Relaxed structures from a DFT study of the reaction O-H* + AlMe3 → O-AlMe2* + CH4 (first ligand exchange) on α-cristobalite SiO2(101) with 2.4 OSiMe3 and 2.4 OH per nm²

They can include metastable forms, forms that only their symmetry keeps from distorting, and reference structures, such as a clean host or a free molecule. Many lattices were held, and may come from another functional. Learned potentials proposed many of the starting structures, and made any amorphous part.

A slab (1 Al, 15 C, 57 H, 64 O and 36 Si atoms), relaxed in r2SCAN+rVV10 with the first 40 atoms held:
173
Lattice="12.8567 0 0 -2.0524 12.6918 0 0 0 25" pbc="T T F"
H 7.08 2.814 6
H 3.353 5.987 6
H -0.375 9.16 6
H 8.755 12.333 6
H 1.73 0.184 6.474
H 10.859 3.357 6.474
H 7.132 6.53 6.474
H 3.405 9.703 6.474
O 5.86 1.102 7.332
O 2.133 4.275 7.332
O 11.262 7.448 7.332
O 7.535 10.621 7.332
Si 6.589 2.542 7.355
Si 2.862 5.715 7.355
Si -0.866 8.888 7.355
Si 8.264 12.061 7.355
Si 2.254 0.294 7.843
O 9.266 0.518 7.774
Si 11.383 3.467 7.843
O 5.539 3.691 7.774
Si 7.656 6.64 7.843
O 1.812 6.864 7.774
Si 3.929 9.813 7.843
O 10.942 10.037 7.774
O 0 2.816 7.898
O 9.129 5.989 7.898
O 5.402 9.162 7.898
O 1.675 12.335 7.898
Si 5.232 0.017 8.345
O 2.383 1.84 8.29
Si 1.505 3.19 8.345
O 11.512 5.013 8.29
Si 10.634 6.363 8.345
O 7.785 8.186 8.29
Si 6.907 9.536 8.345
O 4.058 11.358 8.29
O 7.806 2.577 8.414
O 4.078 5.75 8.414
O 0.351 8.923 8.414
O 9.48 12.096 8.414
Si 9.104 1.723 8.835
Si 5.379 4.894 8.841
Si 1.648 8.068 8.836
O 10.414 2.668 8.867
O 6.684 5.846 8.866
O 2.956 9.017 8.867
Si 10.779 11.235 8.85
O -0.776 12.196 8.87
O 10.684 6.996 9.83
O 6.951 10.161 9.842
O 5.249 0.617 9.853
O 1.505 3.785 9.866
O 8.89 1.118 10.309
O 5.196 4.283 10.319
O 1.424 7.456 10.305
O 10.591 10.631 10.336
O 9.772 4.958 11.194
O 5.954 8.158 11.182
O 0.609 1.814 11.34
Si 10.337 6.47 11.317
Si 6.575 9.642 11.328
O 2.192 11.346 11.271
Si 4.894 0.132 11.358
Si 1.212 3.322 11.39
O 3.694 6.893 11.542
O 11.144 0.584 11.594
O 7.462 3.789 11.627
Si 9.622 1.118 11.742
Si 2.196 7.462 11.72
O -0.062 10.069 11.729
Si 5.94 4.303 11.752
Si -1.588 10.58 11.804
O 3.808 1.12 12.035
O 9.189 7.396 11.97
O 5.467 10.605 12.006
O 0.103 4.249 12.132
Si 12.6 0.799 12.235
Si 8.941 4.03 12.236
O 11.661 6.532 12.232
Si 5.144 7.189 12.196
O 6.222 0.164 12.272
O 2.549 3.386 12.284
O 2.255 8.956 12.338
O 7.868 9.645 12.286
Si 1.43 10.348 12.298
O 9.693 2.604 12.377
O 5.947 5.8 12.371
O -1.567 12.084 12.441
O 8.815 0.128 12.705
O 5.145 3.303 12.724
O 1.403 6.482 12.713
O 10.434 9.581 12.744
Si 3.759 2.492 12.892
Si 0.01 5.688 12.896
Si 9.058 8.735 12.885
Si 5.391 11.978 12.867
O 8.942 4.671 13.72
O 5.022 7.839 13.675
O 12.469 1.444 13.769
H 12.166 2.363 13.834
H 8.587 5.558 13.847
H 4.696 8.743 13.751
O 1.447 10.909 13.812
H 0.823 11.573 14.126
H 8.377 11.784 14.137
H -0.133 8.588 14.257
O 8.775 8.259 14.383
O 5.189 11.635 14.418
O 3.545 2.182 14.454
O -0.221 5.5 14.474
H 6.235 1.968 14.553
H 7.991 1.804 14.675
H 4.018 5.287 14.683
H 9.714 10.785 14.721
H 11.119 8.215 14.89
C 9.058 11.621 14.978
C -0.679 8.248 15.143
C 7.047 1.664 15.216
H 5.482 4.421 15.158
H 2.339 7.229 15.188
H 1.962 0.446 15.357
H 1.162 3.893 15.437
Al 12.21 0.471 15.507
C 4.468 4.682 15.475
H 7.196 5.857 15.614
H 6.477 9.84 15.586
Si -0.004 6.616 15.715
H -0.742 11.527 15.726
Si 3.503 3.13 15.835
H 5.766 8.241 15.849
H 8.432 11.281 15.809
Si 4.884 12.576 15.772
Si 8.216 8.089 15.942
H -0.54 9.011 15.915
H 2.398 12.4 15.854
C -0.846 12.599 15.944
H 10.264 2.08 16.043
H 7.075 2.354 16.063
H 8.882 5.665 16.123
C 1.796 6.912 16.084
C 1.722 3.415 16.243
C 6.567 8.914 16.159
H 3.201 10.885 16.248
H 11.781 2.942 16.254
C 7.981 6.269 16.257
C 11.295 1.972 16.409
H 4.548 5.317 16.363
C 3.242 11.97 16.396
H 1.248 2.456 16.467
H 2.315 6.055 16.508
H 9.203 0.033 16.77
H 1.859 7.733 16.807
H 9.782 9.781 16.902
H 1.493 0.033 16.995
H 10.907 5.761 16.989
H 1.625 4.037 17.137
C 6.172 12.366 17.094
H 5.275 2.001 17.219
C -0.888 5.919 17.191
H 10.343 8.138 17.234
C 9.457 8.769 17.154
H 6.419 9.152 17.217
C 4.222 2.263 17.31
H 7.644 6.13 17.291
H 11.221 1.841 17.496
H -0.466 4.955 17.484
H 6.276 11.342 17.454
H 3.104 12.174 17.46
H 3.659 1.359 17.552
H 7.918 0.296 17.944
H -0.805 6.595 18.049
H 8.989 8.805 18.144
H 4.123 2.949 18.16

A slab (1 Al, 15 C, 57 H, 64 O and 36 Si atoms), relaxed in r2SCAN+rVV10 with the first 40 atoms held:
173
Lattice="12.8567 0 0 -2.0524 12.6918 0 0 0 25" pbc="T T F"
H 7.08 2.814 6
H 3.353 5.987 6
H -0.375 9.16 6
H 8.755 12.333 6
H 1.73 0.184 6.474
H 10.859 3.357 6.474
H 7.132 6.53 6.474
H 3.405 9.703 6.474
O 5.86 1.102 7.332
O 2.133 4.275 7.332
O 11.262 7.448 7.332
O 7.535 10.621 7.332
Si 6.589 2.542 7.355
Si 2.862 5.715 7.355
Si -0.866 8.888 7.355
Si 8.264 12.061 7.355
Si 2.254 0.294 7.843
O 9.266 0.518 7.774
Si 11.383 3.467 7.843
O 5.539 3.691 7.774
Si 7.656 6.64 7.843
O 1.812 6.864 7.774
Si 3.929 9.813 7.843
O 10.942 10.037 7.774
O 0 2.816 7.898
O 9.129 5.989 7.898
O 5.402 9.162 7.898
O 1.675 12.335 7.898
Si 5.232 0.017 8.345
O 2.383 1.84 8.29
Si 1.505 3.19 8.345
O 11.512 5.013 8.29
Si 10.634 6.363 8.345
O 7.785 8.186 8.29
Si 6.907 9.536 8.345
O 4.058 11.358 8.29
O 7.806 2.577 8.414
O 4.078 5.75 8.414
O 0.351 8.923 8.414
O 9.48 12.096 8.414
Si 9.107 1.721 8.842
Si 5.378 4.894 8.842
Si 1.648 8.067 8.837
Si 10.776 11.235 8.845
O 10.41 2.674 8.866
O 6.682 5.847 8.865
O 2.956 9.018 8.867
O -0.774 12.189 8.87
O 5.255 0.645 9.843
O 10.685 6.992 9.832
O 6.94 10.162 9.843
O 1.519 3.793 9.858
O 8.926 1.112 10.321
O 5.187 4.295 10.325
O 1.438 7.46 10.313
O 10.56 10.6 10.313
O 5.996 8.153 11.214
O 2.171 11.371 11.204
Si 4.89 0.146 11.338
O 9.788 4.983 11.253
Si 10.356 6.494 11.332
Si 6.586 9.652 11.335
O 0.603 1.858 11.356
Si 1.211 3.353 11.389
O 7.465 3.817 11.606
O 3.709 6.931 11.558
O -0.065 10.021 11.628
O 11.174 0.596 11.659
Si 2.209 7.495 11.728
Si 9.653 1.119 11.764
Si 5.939 4.306 11.754
Si -1.571 10.595 11.755
O 3.805 1.114 12.049
O 9.217 7.446 11.972
O 5.467 10.594 12.028
O 0.137 4.341 12.088
O 11.68 6.596 12.243
Si 5.16 7.198 12.22
Si 1.405 10.364 12.216
O 6.214 0.154 12.257
Si 12.641 0.844 12.311
O 2.568 3.418 12.267
Si 8.933 4.035 12.255
O 2.268 9.001 12.323
O 7.889 9.695 12.28
O -1.486 12.1 12.344
O 9.659 2.605 12.4
O 5.934 5.793 12.4
O 8.817 0.121 12.712
O 5.159 3.285 12.723
O 1.418 6.553 12.757
O 10.444 9.665 12.772
Si 3.751 2.504 12.879
Si 0.028 5.737 12.897
Si 9.087 8.788 12.872
Si 5.389 11.984 12.864
O 8.875 4.666 13.748
O 5.045 7.855 13.699
O 1.334 10.973 13.717
O 12.585 1.347 13.829
H 8.499 5.547 13.85
H 4.732 8.766 13.756
H 0.923 11.835 13.837
H -0.063 8.643 14.279
H 6.492 2.046 14.446
O 3.512 2.193 14.444
O 8.796 8.354 14.382
O 5.15 11.663 14.422
O -0.217 5.548 14.476
H 8.69 11.168 14.476
H 3.827 5.322 14.562
H 8.178 1.771 14.877
H 11.168 8.304 14.873
H 7.853 12.595 15.032
H 5.314 4.515 15.07
C -0.635 8.304 15.147
Al 12.434 0.242 15.15
C 7.149 1.687 15.244
C 8.715 11.956 15.238
H 0.987 3.766 15.346
H 2.372 7.189 15.319
C 4.293 4.762 15.378
H 4.315 0.112 15.504
H 7.112 6.004 15.594
H 6.568 10.018 15.625
H 11.234 2.56 15.683
Si -0.018 6.651 15.716
Si 4.729 12.613 15.732
Si 3.388 3.188 15.784
H 2.044 0.318 15.929
Si 8.227 8.182 15.93
H 5.784 8.447 15.851
H -0.489 9.05 15.935
H 2.775 11.16 15.882
H -0.683 11.382 15.972
H 7.057 2.381 16.085
H 8.791 5.731 16.093
C 2.956 12.215 16.104
C 1.581 3.364 16.169
H 4.358 5.433 16.238
C 7.919 6.372 16.238
C 1.765 6.902 16.182
C 6.62 9.074 16.168
H 8.558 11.471 16.205
C -0.905 12.438 16.181
H 1.189 2.375 16.422
H 2.228 6.034 16.649
H 9.969 1.83 16.712
C 10.968 2.264 16.701
H 9.902 9.804 16.806
H 10.847 5.8 16.939
H 1.81 7.728 16.902
H 1.435 3.999 17.047
H 11.679 1.542 17.12
C 9.506 8.834 17.12
H 6.782 12.226 17.142
H 5.201 2.175 17.207
C -0.956 5.97 17.173
H 10.351 8.154 17.229
H 6.494 9.294 17.233
H 2.723 12.384 17.158
C 4.148 2.436 17.309
H 11 3.15 17.332
H 7.578 6.241 17.271
C 5.699 12.203 17.269
H -1.051 12.51 17.265
H -0.525 5.016 17.485
H 3.601 1.553 17.646
H 5.418 11.23 17.675
H 7.485 0.266 18.019
H -0.903 6.652 18.027
H 4.07 3.191 18.101
H 9.051 8.962 18.108

A slab (1 Al, 15 C, 57 H, 64 O and 36 Si atoms), relaxed in r2SCAN+rVV10 with the first 40 atoms held:
173
Lattice="12.8567 0 0 -2.0524 12.6918 0 0 0 25" pbc="T T F"
H 7.08 2.814 6
H 3.353 5.987 6
H -0.375 9.16 6
H 8.755 12.333 6
H 1.73 0.184 6.474
H 10.859 3.357 6.474
H 7.132 6.53 6.474
H 3.405 9.703 6.474
O 5.86 1.102 7.332
O 2.133 4.275 7.332
O 11.262 7.448 7.332
O 7.535 10.621 7.332
Si 6.589 2.542 7.355
Si 2.862 5.715 7.355
Si -0.866 8.888 7.355
Si 8.264 12.061 7.355
Si 2.254 0.295 7.843
O 9.267 0.518 7.774
Si 11.383 3.467 7.843
O 5.539 3.691 7.774
Si 7.656 6.64 7.843
O 1.812 6.864 7.774
Si 3.929 9.813 7.843
O 10.941 10.037 7.774
O 0 2.816 7.898
O 9.129 5.989 7.898
O 5.402 9.162 7.898
O 1.675 12.335 7.898
Si 5.232 0.017 8.345
O 2.383 1.84 8.29
Si 1.505 3.19 8.345
O 11.512 5.013 8.29
Si 10.634 6.363 8.345
O 7.785 8.186 8.29
Si 6.907 9.536 8.345
O 4.058 11.358 8.29
O 7.806 2.577 8.414
O 4.078 5.75 8.414
O 0.351 8.923 8.414
O 9.481 12.096 8.414
Si 9.104 1.723 8.834
Si 5.379 4.894 8.841
Si 1.648 8.068 8.836
Si 10.779 11.235 8.85
O 10.414 2.668 8.867
O 6.684 5.846 8.865
O 2.956 9.016 8.867
O -0.776 12.195 8.869
O 10.687 6.997 9.829
O 6.953 10.159 9.842
O 5.25 0.619 9.851
O 1.505 3.78 9.867
O 8.888 1.118 10.309
O 5.196 4.284 10.319
O 1.421 7.455 10.305
O 10.589 10.632 10.336
O 9.779 4.957 11.194
O 5.959 8.156 11.181
Si 10.342 6.47 11.316
Si 6.579 9.641 11.329
O 2.193 11.348 11.265
Si 4.896 0.133 11.357
O 0.611 1.815 11.351
Si 1.214 3.323 11.393
O 3.695 6.9 11.532
O 11.143 0.588 11.59
O 7.465 3.798 11.623
Si 9.62 1.118 11.741
Si 2.198 7.465 11.717
O -0.063 10.075 11.722
Si 5.941 4.305 11.753
Si -1.59 10.581 11.804
O 3.81 1.12 12.036
O 9.192 7.394 11.968
O 5.469 10.603 12.004
O 0.106 4.253 12.133
Si 12.595 0.8 12.239
Si 8.944 4.032 12.233
O 11.667 6.537 12.229
Si 5.142 7.191 12.194
O 6.225 0.162 12.268
O 2.554 3.388 12.283
O 2.254 8.959 12.333
O 7.871 9.643 12.286
Si 1.429 10.352 12.292
O 9.689 2.603 12.379
O 5.942 5.801 12.375
O -1.575 12.083 12.445
O 8.817 0.125 12.705
O 5.149 3.301 12.723
O 1.408 6.485 12.713
O 10.436 9.577 12.743
Si 3.762 2.492 12.892
Si 0.015 5.692 12.895
Si 9.061 8.731 12.886
Si 5.392 11.976 12.866
O 8.944 4.674 13.718
O 5.013 7.844 13.671
H 4.696 8.751 13.746
O 12.453 1.44 13.774
H 12.143 2.356 13.842
H 8.6 5.565 13.843
O 1.446 10.914 13.805
H 0.815 11.571 14.12
H 8.403 11.768 14.113
H -0.12 8.591 14.256
O 8.78 8.251 14.383
O 5.187 11.629 14.416
H 6.27 1.951 14.518
O 3.547 2.183 14.454
O -0.218 5.507 14.474
H 8.02 1.803 14.725
H 4.041 5.278 14.7
H 9.717 10.767 14.739
H 11.131 8.223 14.889
C 9.058 11.607 14.974
C -0.667 8.254 15.142
C 7.052 1.655 15.22
H 5.494 4.405 15.197
H 2.352 7.207 15.183
H 1.952 0.44 15.3
H 1.163 3.901 15.433
Al 12.21 0.457 15.506
C 4.476 4.669 15.498
H 7.22 5.836 15.62
H 6.486 9.824 15.611
Si 0.004 6.62 15.715
H -0.728 11.519 15.707
Si 3.5 3.121 15.841
H 5.776 8.22 15.838
H 8.407 11.274 15.788
H 2.385 12.411 15.828
Si 4.874 12.566 15.77
Si 8.228 8.074 15.944
H -0.525 9.018 15.913
C -0.836 12.593 15.911
H 10.255 2.028 16.122
H 7.031 2.349 16.065
H 8.914 5.655 16.103
C 1.805 6.909 16.082
C 1.716 3.413 16.237
C 6.575 8.888 16.165
H 3.172 10.888 16.229
H 11.76 2.925 16.263
C 8.011 6.25 16.254
C 11.303 1.944 16.44
H 1.239 2.453 16.449
H 4.545 5.303 16.388
C 3.221 11.972 16.376
H 2.316 6.053 16.52
H 1.875 7.74 16.793
H 7.137 12.651 16.794
H 9.758 9.786 16.929
H 1.527 0.046 16.953
H 10.911 5.763 16.985
H 1.616 4.026 17.137
C 6.141 12.333 17.108
H 5.256 1.984 17.241
C -0.885 5.925 17.191
H 10.364 8.151 17.219
C 9.461 8.761 17.159
H 6.42 9.104 17.227
C 4.201 2.243 17.319
H 7.69 6.102 17.291
H 3.077 12.176 17.44
H 3.636 1.336 17.545
H 11.283 1.813 17.529
H -0.462 4.961 17.485
H 6.202 11.311 17.484
H 7.897 0.284 17.946
H -0.807 6.601 18.048
H 4.088 2.922 18.173
H 9 8.76 18.153

A slab (1 Al, 15 C, 57 H, 64 O and 36 Si atoms), relaxed in r2SCAN+rVV10 with the first 40 atoms held:
173
Lattice="12.8567 0 0 -2.0524 12.6918 0 0 0 25" pbc="T T F"
H 7.08 2.814 6
H 3.353 5.987 6
H -0.375 9.16 6
H 8.755 12.333 6
H 1.73 0.184 6.474
H 10.859 3.357 6.474
H 7.132 6.53 6.474
H 3.405 9.703 6.474
O 5.86 1.102 7.332
O 2.133 4.275 7.332
O 11.262 7.448 7.332
O 7.535 10.621 7.332
Si 6.589 2.542 7.355
Si 2.862 5.715 7.355
Si -0.866 8.888 7.355
Si 8.264 12.061 7.355
Si 2.254 0.295 7.843
O 9.267 0.518 7.774
Si 11.383 3.467 7.843
O 5.539 3.691 7.774
Si 7.656 6.64 7.843
O 1.812 6.864 7.774
Si 3.929 9.813 7.843
O 10.941 10.037 7.774
O 0 2.816 7.898
O 9.129 5.989 7.898
O 5.402 9.162 7.898
O 1.675 12.335 7.898
Si 5.232 0.017 8.345
O 2.383 1.84 8.29
Si 1.505 3.19 8.345
O 11.512 5.013 8.29
Si 10.634 6.363 8.345
O 7.785 8.186 8.29
Si 6.907 9.536 8.345
O 4.058 11.358 8.29
O 7.806 2.577 8.414
O 4.078 5.75 8.414
O 0.351 8.923 8.414
O 9.481 12.096 8.414
Si 9.104 1.723 8.834
Si 5.379 4.894 8.841
Si 1.648 8.068 8.836
Si 10.779 11.235 8.85
O 10.414 2.668 8.866
O 6.683 5.846 8.865
O 2.956 9.016 8.867
O -0.775 12.195 8.87
O 10.686 6.997 9.829
O 6.952 10.158 9.843
O 5.248 0.622 9.851
O 1.504 3.78 9.868
O 8.89 1.118 10.309
O 5.196 4.283 10.319
O 1.423 7.456 10.305
O 10.589 10.631 10.336
O 9.783 4.955 11.195
O 5.967 8.152 11.184
O 0.611 1.813 11.349
Si 10.346 6.468 11.315
Si 6.583 9.638 11.33
O 2.193 11.345 11.254
Si 4.896 0.129 11.355
Si 1.215 3.32 11.393
O 3.698 6.905 11.532
O 11.144 0.588 11.593
O 7.467 3.8 11.622
Si 9.621 1.118 11.742
Si 2.199 7.466 11.718
O -0.062 10.074 11.721
Si 5.942 4.303 11.752
Si -1.589 10.58 11.803
O 3.81 1.111 12.043
O 9.197 7.392 11.971
O 5.472 10.595 12.011
O 0.11 4.249 12.137
Si 12.597 0.798 12.24
Si 8.945 4.032 12.235
O 11.673 6.536 12.225
Si 5.145 7.19 12.196
O 6.225 0.155 12.264
O 2.557 3.382 12.281
O 2.252 8.96 12.336
O 7.877 9.642 12.286
Si 1.43 10.353 12.287
O 9.688 2.602 12.381
O 5.939 5.797 12.377
O -1.573 12.082 12.445
O 8.817 0.121 12.701
O 5.153 3.293 12.719
O 1.414 6.482 12.712
O 10.44 9.577 12.745
Si 3.765 2.488 12.894
Si 0.019 5.691 12.895
Si 9.066 8.73 12.887
Si 5.393 11.972 12.866
O 8.945 4.676 13.719
O 5.017 7.843 13.673
H 4.706 8.753 13.746
O 12.46 1.439 13.776
H 12.159 2.359 13.841
H 8.606 5.569 13.841
O 1.448 10.923 13.798
H 0.838 11.605 14.1
H 8.337 11.803 14.186
H -0.103 8.61 14.268
O 8.787 8.252 14.384
O 5.189 11.635 14.418
H 6.309 1.965 14.473
O 3.55 2.186 14.457
O -0.218 5.512 14.473
H 8.054 1.812 14.714
H 4.022 5.292 14.677
H 9.699 10.802 14.704
H 11.144 8.239 14.892
C 9.047 11.627 15
C -0.655 8.263 15.148
C 7.077 1.672 15.192
H 5.482 4.427 15.167
H 2.366 7.184 15.178
H 1.952 0.475 15.384
H 1.159 3.907 15.432
Al 12.203 0.476 15.521
C 4.466 4.689 15.475
H 7.216 5.845 15.634
H 6.507 9.847 15.626
Si 0.009 6.625 15.714
H -0.729 11.545 15.737
Si 3.5 3.139 15.836
H 5.786 8.244 15.833
H 8.454 11.264 15.845
H 2.388 12.505 15.796
Si 4.874 12.591 15.759
Si 8.236 8.08 15.947
H -0.514 9.017 15.929
H 7.042 2.375 16.029
C -0.852 12.613 15.961
H 10.239 2.042 16.132
H 8.911 5.657 16.113
C 1.813 6.904 16.08
H 11.735 2.961 16.205
C 1.716 3.421 16.235
C 6.588 8.904 16.169
H 3.123 10.953 16.189
C 8.011 6.258 16.263
C 3.203 12.033 16.349
C 11.295 1.98 16.426
H 1.241 2.461 16.45
H 4.539 5.328 16.361
H 2.314 6.05 16.532
H 1.888 7.745 16.779
H 7.132 12.632 16.787
H 9.801 9.776 16.908
H 1.477 0.046 17.015
H 10.915 5.786 16.99
H 1.615 4.034 17.134
C 6.127 12.353 17.108
H 5.27 2.029 17.24
C -0.878 5.933 17.191
H 10.365 8.134 17.235
C 9.478 8.763 17.156
H 6.433 9.109 17.233
C 4.216 2.289 17.323
H 7.694 6.117 17.303
H 3.053 12.233 17.412
H 11.304 1.888 17.519
H -0.467 4.963 17.481
H 6.156 11.337 17.507
H 3.654 1.388 17.577
H 7.903 0.332 17.931
H -0.788 6.606 18.05
H 9.01 8.794 18.147
H 4.112 2.988 18.162

A slab (1 Al, 15 C, 57 H, 64 O and 36 Si atoms), relaxed in r2SCAN+rVV10 with the first 40 atoms held:
173
Lattice="12.8567 0 0 -2.0524 12.6918 0 0 0 25" pbc="T T F"
H 7.08 2.814 6
H 3.353 5.987 6
H -0.375 9.16 6
H 8.755 12.333 6
H 1.73 0.184 6.474
H 10.859 3.357 6.474
H 7.132 6.53 6.474
H 3.405 9.703 6.474
O 5.86 1.102 7.332
O 2.133 4.275 7.332
O 11.262 7.448 7.332
O 7.535 10.621 7.332
Si 6.589 2.542 7.355
Si 2.862 5.715 7.355
Si -0.866 8.888 7.355
Si 8.264 12.061 7.355
Si 2.254 0.294 7.843
O 9.266 0.518 7.774
Si 11.383 3.467 7.843
O 5.539 3.691 7.774
Si 7.656 6.64 7.843
O 1.812 6.864 7.774
Si 3.929 9.813 7.843
O 10.942 10.037 7.774
O 0 2.816 7.898
O 9.129 5.989 7.898
O 5.402 9.162 7.898
O 1.675 12.335 7.898
Si 5.232 0.017 8.345
O 2.383 1.84 8.29
Si 1.505 3.19 8.345
O 11.512 5.013 8.29
Si 10.634 6.363 8.345
O 7.785 8.186 8.29
Si 6.907 9.536 8.345
O 4.058 11.358 8.29
O 7.806 2.577 8.414
O 4.078 5.75 8.414
O 0.351 8.923 8.414
O 9.48 12.096 8.414
Si 9.104 1.723 8.835
Si 5.379 4.894 8.842
Si 1.649 8.069 8.836
Si 10.779 11.235 8.85
O 10.414 2.667 8.868
O 6.683 5.846 8.866
O 2.957 9.016 8.867
O -0.776 12.195 8.87
O 10.687 6.995 9.831
O 6.954 10.16 9.842
O 5.253 0.618 9.852
O 1.505 3.785 9.866
O 8.883 1.12 10.309
O 5.195 4.284 10.321
O 1.424 7.458 10.306
O 10.589 10.633 10.337
O 9.762 4.964 11.2
O 5.952 8.16 11.182
O 0.593 1.82 11.336
Si 10.332 6.474 11.318
Si 6.572 9.645 11.328
O 2.184 11.351 11.26
Si 4.888 0.135 11.356
Si 1.202 3.326 11.389
O 3.691 6.901 11.549
O 11.132 0.579 11.592
O 7.455 3.788 11.638
Si 9.613 1.12 11.742
Si 2.193 7.47 11.722
O -0.068 10.077 11.734
Si 5.933 4.306 11.759
Si -1.595 10.586 11.806
O 3.801 1.129 12.023
O 9.184 7.407 11.962
O 5.46 10.61 11.995
O 0.094 4.258 12.126
Si 12.586 0.804 12.232
Si 8.936 4.031 12.241
O 11.652 6.538 12.239
Si 5.142 7.195 12.2
O 6.208 0.161 12.28
O 2.536 3.387 12.288
O 2.25 8.965 12.337
O 7.86 9.651 12.291
Si 1.426 10.358 12.296
O 9.69 2.605 12.377
O 5.943 5.803 12.375
O -1.578 12.091 12.442
O 8.8 0.136 12.707
O 5.131 3.313 12.731
O 1.395 6.492 12.713
O 10.428 9.588 12.747
Si 3.749 2.494 12.891
Si 0.005 5.694 12.896
Si 9.054 8.74 12.885
Si 5.382 11.976 12.866
O 8.939 4.666 13.728
O 5.027 7.844 13.68
O 12.447 1.454 13.764
H 12.138 2.371 13.824
H 4.71 8.751 13.762
O 1.45 10.935 13.804
H 8.588 5.553 13.861
H 0.794 11.562 14.13
H -0.116 8.589 14.237
H 8.323 11.821 14.154
O 3.534 2.174 14.45
O 8.778 8.258 14.381
O 5.19 11.615 14.415
O -0.219 5.503 14.476
H 6.166 1.911 14.577
H 7.926 1.793 14.683
H 9.67 10.81 14.688
H 4.113 5.256 14.784
H 11.148 8.232 14.906
C 9.02 11.64 14.977
H 2.374 7.212 15.143
C -0.644 8.258 15.137
C 6.991 1.628 15.233
H 1.937 0.44 15.291
H 5.536 4.326 15.267
H 1.179 3.905 15.449
Al 12.193 0.478 15.497
C 4.523 4.611 15.567
H 7.225 5.858 15.637
H 6.484 9.834 15.6
H -0.777 11.512 15.615
Si 0.03 6.625 15.706
H 8.413 11.283 15.814
Si 4.891 12.536 15.784
Si 3.502 3.08 15.857
Si 8.234 8.095 15.946
H 5.781 8.231 15.862
H -0.482 9.025 15.901
H 2.42 12.213 15.89
C -0.859 12.576 15.878
C 1.841 6.899 16.045
H 10.275 2.106 16.062
H 7.009 2.318 16.081
H 8.922 5.678 16.118
C 6.581 8.908 16.17
H 11.8 2.951 16.279
C 1.725 3.406 16.252
C 8.018 6.274 16.267
H 3.321 10.771 16.35
C 11.307 1.983 16.422
C 3.291 11.862 16.447
H 1.231 2.454 16.462
H 4.602 5.212 16.479
H 2.352 6.03 16.457
H 9.223 0.07 16.746
H 1.928 7.714 16.773
H 9.799 9.802 16.887
H -0.544 12.657 16.925
H 10.954 5.806 17.027
C 9.48 8.789 17.144
C 6.209 12.372 17.084
H 1.635 4.017 17.155
C -0.834 5.948 17.203
H 10.37 8.163 17.219
H 6.434 9.142 17.23
H 5.221 1.884 17.255
C 4.163 2.137 17.313
H 7.7 6.132 17.306
H 3.595 1.22 17.479
H 11.236 1.836 17.507
H -0.422 4.978 17.49
H 6.353 11.355 17.452
H 3.146 12.105 17.502
H 7.943 0.296 17.934
H -0.72 6.626 18.056
H 9.021 8.824 18.138
H 4.023 2.774 18.194
